| Formula | Symmetry | System | Method | Lowest principal plasma energy [eV] | Reflectance (633 nm) [%] | Plasmonic FOM (−Re ε/Im ε) at 633 nm | Color coordinate L* | red–green coordinate a* | CIELAB yellow-blue coordinate b* |
|---|---|---|---|---|---|---|---|---|---|
| platinum telluride (Pt2Te3) | R-3m | wavelength: 633, thickness: 10 | r2SCAN meta-GGA | 2.44 | 69 | 0.45 | 86 | -1 | 8 |